rock-salt MgO, (001) facet, 8.5 Å film
functional: DFT (PBE)
electron affinity: 1.71 eV
experiment: MgO (Fm-3m): electron affinity = 1 eV